First-principles data

| compound | space group | case | experiment | functional | formation energy [eV atom⁻¹] |
|---|---|---|---|---|---|
| Co2Ni4B3 | I4/mcm | ISPIN = 1 | - | r2SCAN | -0.2 |
| sodium sulphide | P42/mmc | - | Na2S (Fm-3m): formation enthalpy -364.8 kJ/mol (298 K) | r2SCAN | -0.9 |
| Cs2KAuSe2 | Ibam | - | - | PBEsol | -0.9 |
| Cs2HfSe3 | Cmcm | ISPIN = 1 | - | PBE | -1.4 |
| BeCoCl4 | I-4 | - | - | r2SCAN+U | -1.3 |
| Cs3Co2O5 | P212121 | - | - | r2SCAN+U | -1.4 |
| Be2GeO4 | R-3 | - | - | r2SCAN | -2.5 |
| KHf3O5N | Pmc21 | - | - | PBE | -2.8 |
| RbMnI3 | I4/mcm | - | - | r2SCAN | -1.2 |
| cobalt oxide hydroxide | Pmn21 | ISPIN = 1 | - | r2SCAN | -1.2 |
| ScOsGa2 | Pm-3m | - | - | r2SCAN | -0.3 |
| TaNiB | P-62m | - | - | PBE | -0.6 |
| xenotime-type scandium orthophosphate | - | - | - | r2SCAN | -3.2 |
| NbFe6Ga6 | P6/mmm | - | - | r2SCAN | -0.2 |
| Mg3Au | P42/mnm | - | - | r2SCAN | -0.3 |
| Cd2CoO4 | Imma | - | - | r2SCAN+U | -1.1 |
| AlU3O6(OH)6 | R-3 | - | - | r2SCAN+U | -2.5 |
| lithium tetrafluoroaluminate | Cmcm | - | - | r2SCAN | -3.6 |
| B2O3 | Cm | no spin | B2O3 (phase not stated): formation enthalpy -1273 kJ/mol (298 K) | r2SCAN+rVV10 | -2.5 |
| Na5Lu3Fe2O10 | C2/m | - | - | r2SCAN+U | -2.6 |
| NeMoI3 | P-6 | - | - | r2SCAN+rVV10 | -0.3 |
| ε-triiron nitride | - | - | - | r2SCAN | 0.0 |
| YBiPoSe2 | P63mc | - | - | optB86b-vdW | -1.1 |
| LuUO4 | I41/amd | - | - | r2SCAN | -3.7 |